First-principles data

When an O atom (neighbours Ga at 1.80 Å (which has 4 O), Zn at 1.87 Å (4 O), Zn at 1.97 Å (4 O)) in low-density amorphous structure of InGaZnO4 at 5.53 grams per cubic centimetre (melt-quench model no. 1, without defects, 1 eV smearing, energy calibration from the experimental ZnO peak position) is calculated with LAK with a full core hole on r²SCAN geometries (remark: not checked against measurements; a learned potential made the glass), the peak cross-section of the O K-edge absorption (1st of 2 peaks) is 1.17 Mb and the peak cross-section of the O K-edge absorption (2nd of 2 peaks) is 0.47 Mb.